When Cu₂NiV₃(PO₄)₆ [P1] is calculated with r2SCAN+U, the heat of formation is -2.20 eV per atom. We ran r2SCAN meta-GGA on LaPtCuAl₂ [P4/nmm] and found that its heat of formation is -0.82 eV per atom. When YTh₂B₆C₃ [P6/mmm] is calculated with r2SCAN meta-GGA, the heat of formation is -0.63 eV per atom. When CsAg₂TcBr₈ [P-1] is calculated with r2SCAN+rVV10, the heat of formation is -0.73 eV per atom. We ran r2SCAN meta-GGA on Ag₅Zn₂Ga₄ [C2/m] and found that its heat of formation is 0.03 eV per atom. We ran r2SCAN meta-GGA on SrSiN₂ [I-42d] and found that its heat of formation is -1.33 eV per atom. When Ta₅Rh₄Pt [P4/mmm] is calculated with r2SCAN meta-GGA, the heat of formation is -0.54 eV per atom. We ran r2SCAN meta-GGA on Ra₃Ti₂O₇ [I4/mmm] and found that its heat of formation is -3.19 eV per atom. We ran r2SCAN meta-GGA on AgMgUS₄ [Imma] and found that its heat of formation is -1.30 eV per atom. We ran r2SCAN meta-GGA on Ni₃Pd₂Cu [C2/m] and found that its heat of formation is 0.01 eV per atom. When LaMgON [Pmc2₁] is calculated with r2SCAN meta-GGA, the heat of formation is -2.10 eV per atom. We ran r2SCAN+rVV10 on Ra₂HOAt [C2/m] and found that its heat of formation is -1.81 eV per atom. When Ba₂Ag₃AuIn₄ [P-4m2] is calculated with r2SCAN meta-GGA, the heat of formation is -0.42 eV per atom. When Ba₂Sr₇Ca₃ [P2/m] is calculated with r2SCAN meta-GGA, the heat of formation is 0.04 eV per atom. We ran r2SCAN meta-GGA on Tl₄Ba₃O₉ [R3] and found that its heat of formation is -1.57 eV per atom. When CsGeSbTe₃ [P2₁/m] is calculated with r2SCAN+rVV10, the heat of formation is -0.45 eV per atom.